Calculated properties

hybrid DFT (HSE06) run on MgO (Fm-3m), F migration by the vacancy mechanism, path: the lowest for long-range travel, on O's site, paired with a vacancy of O, charge +3 (remark: the pair may not be bound; not checked against measurements) finished: diffusion energy barrier = 1.56 eV, migration volume (positive if pressure raises the barrier) = 5.8 Å^3, dE_m/dε for in-plane biaxial strain, (001) plane (ε > 0 in tension, min. over orientations) = -88 meV/%, strain derivative of the migration barrier for biaxial strain in the (001) plane (tensile positive), maximum over orientations = -72 meV/%, min. dE_m/dε over orientations (uniaxial stress ∥ [110], tensile ε > 0) = -114 meV/%, highest change in migration barrier per unit tensile strain over all orientations, uniaxial stress along [110] = 45 meV/%
DFT (r2SCAN) run on Nb₂N (P3̄1m), vanadium diffusion by exchange with a vacancy, on Nb's site, paired with a vacancy of Nb finished: Bader charge on V in the most stable configuration = 0.90 e, magnetic moment of the vanadium atom in the minimum-energy configuration = 0 μ_B, ground-state relaxation volume = -8.1 Å^3, shortest V–N interatomic distance in the most stable configuration = 2.04 Å
r2SCAN+rVV10 run on B-doped anatase TiO₂ (3 B substituting for Ti and 1 interstitial B per 12 formula units), lowest arrangement found, stress-free, space group P1, the ideal anatase cell's axes a ≤ b (remark: not checked against measurements) finished: a-axis lattice constant = 3.747 Å, unit cell parameter b = 3.790 Å, length of lattice vector c = 9.744 Å, volume per f.u. = 34.58 Å^3, maximum deviation of the cell angles from 90° = 1.5 °
r2SCAN on r2SCAN+rVV10 geometries run on a-Si₂N₂O whose surface holds 1.7 NH₂, 3.4 OH and 3.4 NH per nm², intact adsorbed AlMe2Cl, coverage 0.85 per nm² (remark: one small patch, and a learned potential made the glass; the surface is metastable, as it has a lower form) finished: vacuum level (VL) shift due to the adsorbate, referenced to the adsorbate-free surface = 0.53 eV
r2SCAN+rVV10//rev-vdW-DF2 run on reaction AlH3(N(CH3)3)* → AlH3* + N(CH3)3* on Al-terminated RuAl(100) precovered with 2.5 acac per nm², 1.61 nm² cell, acac: acetylacetonate (remark: the same calculation in rev-vdW-DF2 missed its lab check on clean surfaces' barriers; the barrier may be too high, as the path starts above the reactants' lowest state) finished: activation energy from the adsorbed reactant = 1.00 eV, energy of the activated complex relative to the reactant in the gas phase = -1.15 eV
DFT (r2SCAN) run on monoclinic (P21/c) ZrO2 with Ga on 6.25% of the cation sites and compensating vacancies on 1.56% of the O sites, clamped to the polar phase's (001) plane at +2% biaxial strain, in its own lowest orientation, one quasi-random Zr30Ga2O63 cell (remark: not checked against measurements) finished: energy above the polar Pca2_1 film = -72.9 meV per formula unit
r2SCAN+rVV10 run on Al₄Sb₃As (P4̄3m), lanthanum incorporated on the aluminum sublattice (LaAl), an ordered alloy finished: Q_Bader(La), q = +1 = 1.57 e, Q_Bader(La), q = 0 = 1.55 e
r2SCAN-D4//ωB97X-D3(BJ) run on the gas-phase dissociation RhCp(vtms) → RhCp + SiMe3(vinyl), vtms: vinyltrimethylsilane (remark: not checked against measurements) finished: dissociation energy at 0 K = 2.53 eV
r2SCAN ΔSCF on r2SCAN+rVV10 geometries run on TiO₂(001) (anatase, hydroxylated, terminal OH at 4.7 nm⁻²), O atom (bonded to C and Hf) of intact adsorbed Hf(OMe)4, coverage 0.78 per nm² (remark: its lab check passed, but had no case like this; the real surface's full reconstruction is left out) finished: BE(O 1s) relative to E_vac of the surface prior to adsorption (single-line experimental calibration) = 536.96 eV, O 1s core-level shift with respect to the substrate line = 1.31 eV, initial-state contribution to the substrate-referenced oxygen 1s binding-energy shift = -0.14 eV, relaxation contribution to the O 1s chemical shift with respect to the substrate peak = 1.45 eV
HISS run on nitrogen on the oxygen site near the interface of a-Al₂O₃ on a-InGaZnO₄, 6.5 Å into the amorphous InGaZnO4 from interface 1 (remark: one site in one model; a metastable level in HSE06; includes a wider rearrangement of the stack; the same calculation in HSE06 missed its lab check) finished: +4/+3 CTL referenced to the VBM of amorphous InGaZnO₄ = 1.13 eV
ωB97M-V/SMD//B3LYP-D4 run on the first transition state in the aqueous cleavage of the Si-Si bond of SiF3-SiH2PH2 (a cluster model of phosphorus-doped silicon) by HF, 3 further explicit waters, etchant at 1 mol/L, associative path; at this point: Si-F forms, Si-O forms and H transfer finished: WBI of the Si–Si bond to the leaving group = 0.87, IAO charge on the central Si atom = 1.63 e, net atomic charge of the leaving Si from IAO population analysis = 0.30 e
r2SCAN with semicore states run on amorphous oxide with a metal composition of In:Ga:Zn = 3:2:1, 12 Zn atoms, defect-free, quenched sample 5 (remark: such values missed their lab check; a learned potential made the glass) finished: mean absolute ⁶⁷Zn NQCC (C_Q) over all Zn nuclei = 20.9 MHz, mean absolute ⁶⁷Zn quadrupolar coupling constant C_Q over the 6 sites coordinated by 4 O atoms = 23.2 MHz, mean absolute ⁶⁷Zn quadrupolar coupling constant C_Q over the 5 sites coordinated by 5 O atoms = 18.2 MHz